transition-state theory on r2SCAN+rVV10 gives dicarbonyl(cyclopentadienyl)cobalt adsorbed on TiN(111) with a full monolayer of O at the next-layer N lattice sites and 1/3 ML H bonded to O (0.93 nm² of surface per supercell) (remark: not checked against measurements) a Arrhenius activation energy of molecular desorption (250 °C) of 0.86 eV, a log10 of the prefactor of molecular desorption in s⁻¹ (250 °C) of 17.7, a log10 of the rate constant of molecular desorption in s⁻¹ (150 °C) of 7.4, a log10 of the rate constant of molecular desorption in s⁻¹ (250 °C) of 9.4, a log10 of the rate constant of molecular desorption in s⁻¹ (350 °C) of 10.7 and a log10 of the rate constant of molecular desorption in s⁻¹ (450 °C) of 11.6.